{"formula": "TaTiSi₂", "sg": "Pmc2₁, #26", "case": "at the lattice parameters of ZrTiSi₂", "xc": "rev-vdW-DF2", "remark": "doubtful", "density of states at the Fermi level [states/eV per atom]": 0.501}
{"formula": "LiHgB₂Si₂", "sg": "P3̄m1, #164", "case": "external pressure of 3 GPa", "xc": "r²SCAN+D4", "density of states within about 0.2 eV of the Fermi level [states/eV per atom]": 0.226}